Computed values

[r2SCAN+rVV10] BaBi2O6 (space group P-31m): static dielectric constant = 11.3
[r2SCAN+rVV10] ilmenite-type CuVO3 (space group R-3): static dielectric constant = 36.5
[r2SCAN+rVV10] phenakite (Be2SiO4): static dielectric constant = 5.9; vs observed: static permittivity = 6.21 (phenacite, single crystal, at 1 MHz, average over directions, two-terminal with edge corrections)
[r2SCAN+D4] C4HN5 (space group P21/c): static dielectric constant = 3.3
[r2SCAN+rVV10] Mg3(BO3)(OH)2F (space group P21/m): static dielectric constant = 6.5